With DFT (r2SCAN), we obtain for an In atom (bonded to 6 O; 3.08 Å from the defect) at interstitial H (charge +1; as a hydroxyl; nearest metals Ga at 2.5 Å, Zn at 2.5 Å, Zn at 2.5 Å, Zn at 2.6 Å and Ga at 3.0 Å) in InGaZnO4 with an amorphous structure (remark: such values missed their lab check, which had only other elements; a learned potential made the glass) a nuclear quadrupole interaction constant C_Q(¹¹⁵In) of -184 MHz and a quadrupolar asymmetry parameter ηQ of 0.86. With DFT (r2SCAN), we obtain for a Ge–P defect pair (GeSi–PSi) in alpha-quartz silica [P3_221] (charge state +1) (remark: such values missed their lab check) an O 1s binding energy shift relative to defect-free bulk in the initial-state approximation (single atom 0.6 Å from the defect centre) of 2.45 eV, an O 1s binding energy shift relative to defect-free bulk in the initial-state approximation (single atom 2.2 Å from the defect centre) of 2.39 eV, an O 1s binding energy shift relative to defect-free bulk in the initial-state approximation (single atom 2.3 Å from the defect centre) of 1.23 eV, an O 1s binding energy shift relative to defect-free bulk in the initial-state approximation (single atom 2.6 Å from the defect centre) of 2.38 eV, an oxygen 1s initial-state core-level shift (CLS) in binding energy with respect to the pristine crystal, for the one atom with the lower value among 2 inequivalent types 2.7 Å from the center of the defect of 1.18 eV and an O 1s BE(defective) − BE(pristine), initial state only, single atom, higher-valued of 2 kinds of site at 2.7 Å from the defect centre of 2.36 eV.